Calculated properties

* ScLuMg6 (P-6m2, No. 187): PBE (remark: doubtful) lowest optical-branch frequency at the BZ center (negative for an imaginary mode) -298.1 cm⁻¹
* fcc lanthanum trihydride, -1% [110] uniaxial strain: PBE (remark: doubtful) lowest optical-branch frequency at the BZ center (negative for an imaginary mode) 239.2 cm⁻¹
* Zn2NCl (P3m1), +2% biaxial strain in the (0001) plane, other dimensions held: PET-MAD-S 1.6+D3(BJ) (machine-learned potential) lowest optical-branch frequency at the BZ center (negative for an imaginary mode) 81.50 cm⁻¹
* NiFe2 (Fm-3m): PBE lowest optical-branch frequency at the BZ center (negative for an imaginary mode) 191.7 cm⁻¹